Calculated properties

Within r2SCAN+rVV10, triclinic C₆H₉N₇O₃ (P1̄, triclinic) is found to have a hole band mass in a direction inclined at 12° to [100] of 1.8 m_e, a hole effective mass mh* at 12° from the b* axis of 5.9 m_e and a valence-band hole effective mass at an angle of 3° to the reciprocal axis c* of 42 m_e.

Within r²SCAN, triclinic CsSbBrF₃ (P1̄, triclinic) is found to have a hole eff. mass (12° from [110]) of 2.6 m_e and a hole band mass in a direction inclined at 8° to [100] of 14 m_e.